When Mg4O3F2 (C2/m) is calculated with DFT (r2SCAN), the avg. NN distance at the Mg site (6 neighbors) is 2.075 angstrom.

When MgTa2O6 (C2/m) is calculated with DFT (r2SCAN), the avg. NN distance at the Mg site (6 neighbors) is 2.220 angstrom.

When CsMgInBr$_2$Cl$_4$ (C2) is calculated with DFT (r2SCAN), the avg. NN distance at the Mg site (6 neighbors) is 2.572 angstrom.